distorted form of the adsorbate-free c-TaN(100) surface, surface Ta atom (bonded to 5 N, and to C of the adsorbate; 0.5 Å below the adsorbate-free surface's top heavy atom; one of 2 alike) beside reacted InMe3 (split into CH3In (on Ta) and 2 × CH3 (on Ta)), surface coverage 0.65 nm⁻² by r²SCAN ΔSCF on r²SCAN+rVV10 geometries (remark: its lab check passed, but had no case like this; the thin slab distorts; the surface is metastable, as it has a lower form; the slab is probably too thin, so it may be 0.4 eV off; other products may be lower) -> XPS chemical shift of Ta 4f7/2 from the substrate component -0.17 eV, ΔBE_initial(Ta 4f7/2) vs. substrate peak -0.26 eV, screening component of the substrate-referenced tantalum 4f7/2 binding-energy shift 0.09 eV
a-SiO<sub>2</sub> (4.1 Si-CH<sub>3</sub>/nm²), Ta atom (bonded to 5 Cl, and to O of the surface) of intact adsorbed TaCl5, surface coverage 0.69 nm⁻² by HSE06 ΔSCF on r²SCAN+rVV10 geometries (remark: not checked against measurements; one small patch, and a learned potential made the glass; less sure for a transition metal in a compound) -> shift in Ta 4f7/2 core ionisation energy relative to tantalum attached to 5 Cl in TaCl<sub>5</sub> gas -1.36 eV
bare Si(100), with buckled dimers (p(2×2)), Ta atom (in Cl4Ta; bonded to 4 Cl, and to Si of the surface) of reacted TaCl5 (split into Cl4Ta (on Si) and Cl (on Si)), coverage 0.85 per nm² by r²SCAN ΔSCF on r²SCAN+rVV10 geometries (remark: not checked against measurements; other products may be lower; less sure, as electrons probably drifted into a level that the hole pulls down; less sure for a transition metal in a compound) -> shift in Ta 4f7/2 core ionisation energy relative to tantalum attached to 5 Cl in TaCl<sub>5</sub> gas -3.66 eV, Ta 4f7/2 final-state shift (screening part only) vs. Ta bonded to 5 Cl in TaCl<sub>5</sub>(g) -2.86 eV